According to rev-vdW-DF2, trimethylindium on a clean copper (110) surface (coverage 0.93 per nm², reacted: split into InCH3 (on Cu) and 2 × CH3 (on Cu), 2 In-C bonds opened) has a shortest bond from adsorbate In to surface Cu of 2.69 Å.